First-principles data

r2SCAN on HSE06 geometries gives Pd on Hf's site in monoclinic HfO2 in P21/c (charge +2, spin 1, about C1 symmetry, nucleus: Hf with 7 O at 2.02 to 2.29 Å, 2.29 Å from the atom with the most spin) (remark: hardly checked against measurements for such a metal; the isotropic part lacks core polarization) a ¹⁷⁷Hf Fermi contact hyperfine interaction of -13.8 MHz and a ¹⁷⁷Hf dipolar HFC A$_{dip}$ (A∥ = A$_{iso}$ + 2A_dip) of -0.43 MHz.